{"formula": "ScAl", "sg": "Pm-3m", "case": "Sc migration by the vacancy mechanism, self-diffusion", "xc": "DFT-r2SCAN", "ΔV_rel (ground state) [Å3]": -10.7, "saddle-point relaxation volume [Å3]": -1.2}
{"formula": "rock-salt tantalum carbide", "case": "defect pair of Ta-site Cu and a Ta vacancy, in the most stable geometry along its diffusion pathway", "xc": "RPBE", "remark": "a rival form or path lies close; not checked against measurements", "relaxation volume [Å3]": -2.9}
{"formula": "cubic scandium oxide", "case": "defect pair of Sc-site Mg and the H interstitial, ground-state structure at each charge state q", "xc": "DFT-r2SCAN", "remark": "not checked against measurements", "relaxation volume ΔV_rel of the 0 charge state [Å3]": -0.1, "minimum dE_f/dε over defect orientations for biaxial tensile strain in the (001) plane, charge state 0 [meV/%]": -26, "biaxial strain coefficient of the defect formation energy ((001) plane, tensile positive), highest value over all orientations, charge state 0 [meV/%]": 45, "lowest slope of formation energy vs. tensile strain among defect orientations, uniaxial stress along [110], charge 0 [meV/%]": -16, "strain derivative of the defect formation energy for uniaxial stress along [110] (tensile strain positive), charge state 0, maximum over defect orientations [meV/%]": 36}
{"formula": "MgO (magnesium oxide)", "case": "Sb interstitial, in the most stable geometry along its diffusion pathway", "xc": "DFT-HSE06", "remark": "not checked against measurements", "relaxation volume for q = -1, E_F at the VBM [Å3]": 53.0, "relaxation volume for q = -1, E_F at the CBM [Å3]": 42.6}
{"formula": "WC (tungsten carbide)", "sg": "P6̄m2", "case": "Br interstitial, lowest-energy site, Br kicks out C and occupies its site, Br coordinated by 6 W and 9 C, host C displaced off-lattice", "xc": "DFT-r2SCAN", "remark": "rough, from a coarse k-mesh", "relaxation volume [Å3]": 20.4}
{"formula": "HfZrO₄ (HZO)", "sg": "Pc", "case": "defect pair of Hf-site Ga and O-site N, chemically ordered alloy, most stable configuration at every charge state", "xc": "DD-r2SCAN", "remark": "not checked against measurements", "relaxation volume for q = +2, E_F at the VBM [Å3]": 2.6, "relaxation volume for q = +2, E_F at the CBM [Å3]": 6.9, "slope of defect formation energy vs. (001) biaxial tensile strain, charge state +2, Fermi level at VBM [meV/%]": -12, "strain derivative of the defect formation energy under uniaxial tension along [100], charge state +2, Fermi level at the VBM [meV/%]": -63}
{"formula": "cubic BAs", "sg": "F-43m", "case": "Mn on B's site, in its lowest form at each charge", "xc": "DFT-r2SCAN", "remark": "not checked against measurements", "relaxation volume ΔV_rel of the 0 charge state [Å3]": 16.2, "minimum dE_f/dε over defect orientations for biaxial tensile strain in the (001) plane, charge state 0 [meV/%]": -307, "biaxial strain coefficient of the defect formation energy ((001) plane, tensile positive), highest value over all orientations, charge state 0 [meV/%]": -175, "lowest slope of formation energy vs. tensile strain among defect orientations, uniaxial stress along [110], charge 0 [meV/%]": -151, "strain derivative of the defect formation energy for uniaxial stress along [110] (tensile strain positive), charge state 0, maximum over defect orientations [meV/%]": -86}
{"formula": "low quartz (silica)", "case": "defect pair of O-site C and the Na interstitial, ground-state structure at each charge state q", "xc": "DD-r2SCAN", "remark": "not checked against measurements", "relaxation volume for q = -1, E_F at the VBM [Å3]": 26.0, "relaxation volume for q = -1, E_F at the CBM [Å3]": 5.3, "slope of defect formation energy vs. (001) biaxial tensile strain, charge state -1, Fermi level at VBM [meV/%]": -107, "strain sensitivity of the defect formation energy under [100] uniaxial tensile stress, signed minimum over orientations (q = -1, Fermi level at VBM) [meV/%]": -61, "formation energy change per unit tensile strain under [100] uniaxial stress, highest value over orientations, q = -1, E_F at the valence band maximum [meV/%]": -24}